DFT results

At the LAK on r2SCAN geometries level, an O atom (neighbours Ga at 1.82 Å (which has 3 O), Ga at 1.87 Å (4 O), Zn at 1.93 Å (4 O); 2.93 Å from the defect) at an O vacancy (charge +1; the missing O was bonded to 2 In and 1 Ga; nearest metals In at 2.4 Å, In at 2.5 Å, Ga at 3.1 Å, Ga at 3.1 Å and In at 3.5 Å) in amorphous InGaZnO4 of low density (5.24 g/cm³) (remark: not checked against measurements; a learned potential made the glass; this form is never the stable one in HSE06) shows a Fermi contact coupling A_iso of ¹⁷O of -42.9 MHz, a smallest-magnitude ¹⁷O A-tensor principal component of -31.4 MHz, a ¹⁷O hyperfine principal value (intermediate in magnitude) of -31.9 MHz and a largest-magnitude principal value of the ¹⁷O hyperfine tensor of -65.4 MHz.
According to LAK on r2SCAN geometries, an O atom (neighbours Ga at 1.84 Å (which has 4 O), In at 2.07 Å (4 O), In at 2.26 Å (7 O); 2.46 Å from the defect) at an O vacancy (charge +1; the missing O was bonded to 1 In, 1 Ga and 1 Zn; nearest metals Zn at 1.8 Å, In at 1.9 Å, Ga at 2.4 Å, Zn at 3.0 Å and In at 3.3 Å) in a-In–Ga–Zn–O with cation ratio In:Ga:Zn = 2:1:2 (remark: not checked against measurements; a learned potential made the glass; this form is never the stable one in HSE06) has a Fermi contact coupling A_iso of ¹⁷O of -51.2 MHz, a smallest-magnitude ¹⁷O A-tensor principal component of -39.8 MHz, a ¹⁷O hyperfine principal value (intermediate in magnitude) of -39.9 MHz and a largest-magnitude principal value of the ¹⁷O hyperfine tensor of -74.0 MHz.